## tetragonal PbCdSe2 in I-42d
DFT (LDA) results
volume: 31.8 Å³/atom